First-principles data

## Sr3Sc2O5S (space group P4/mmm)
MACE-MPA-0 (machine-learned potential) results
formation energy: -3.08 eV per atom

## HfCo3Zn2 (space group P4/mmm)
DFT (r2SCAN) results
remark: doubtful
formation energy: -0.07 eV per atom

## V5Ge (space group Cmmm)
OFR2 results
remark: doubtful: it includes the strain energy of another functional's geometry
formation energy: -0.20 eV per atom

## Ti2MoNi (space group P4/mmm)
DFT-PBEsol results
formation energy: -0.29 eV per atom

## Sr2CoIrIn4 (space group Amm2)
hybrid DFT (HSE06) results
formation energy: -0.24 eV per atom

## Ru2ZrN (space group Cmmm)
rev-vdW-DF2 results
remark: doubtful: it includes the strain energy of another functional's geometry
formation energy: -0.30 eV per atom

## TaWTi2C4 (space group Pmm2)
DFT-PBEsol results
formation energy: -0.18 eV per atom

## HfMo2VC4 (space group P4/mmm)
DFT-PBEsol results
formation energy: -0.30 eV per atom

## AgSnGaF6 (space group P312)
hybrid DFT (HSE06) results
remark: doubtful: it includes the strain energy of another functional's geometry
formation energy: -2.21 eV per atom

## MgZnCd2Se4 (space group Cm)
MACE-MPA-0 (machine-learned potential) results
formation energy: -0.80 eV per atom

## Ti3Ag4 (space group I4/mmm)
hybrid DFT (HSE06) results
formation energy: 0.03 eV per atom

## AgTaNb2W4 (space group C2/m)
BEEF-vdW results
formation energy: 0.23 eV per atom

## Hf2ZrNbN4 (space group P3m1)
rev-vdW-DF2 results
remark: doubtful: it includes the strain energy of another functional's geometry
formation energy: -1.86 eV per atom

## CaNiGa2 (space group Cmcm)
DFT (r2SCAN) results
formation energy: -0.53 eV per atom

## MgZn2O3 (space group P3m1)
DFT (LDA) results
remark: doubtful: it includes the strain energy of another functional's geometry
formation energy: -2.09 eV per atom

## Al3N2As (space group P3m1)
hybrid DFT (HSE06) results
formation energy: -0.77 eV per atom

## Nb5Pt (space group C2/m)
hybrid DFT (HSE06) results
formation energy: -0.31 eV per atom

## KRbIn2As2O (space group Cm)
DFT (r2SCAN) results
formation energy: -0.92 eV per atom

## Sr3Mg2Cu2As4 (space group P-3m1)
DFT (r2SCAN) results
formation energy: -1.04 eV per atom

## Rb2PdF5 (space group P4/mmm)
BLYP results
remark: doubtful: it includes the strain energy of another functional's geometry
formation energy: -2.22 eV per atom

## RbLiTlSb (space group R3m)
DFT-PBEsol results
formation energy: -0.38 eV per atom

## MgZn4O5 (space group I4/mmm)
DFT (r2SCAN) results
formation energy: -1.82 eV per atom

## Zr6Cr3IrPt2 (space group Cmmm)
BLYP results
remark: doubtful: it includes the strain energy of another functional's geometry
formation energy: -0.48 eV per atom

## Li2LaInO4 (space group I-42m)
GAM results
formation energy: -1.99 eV per atom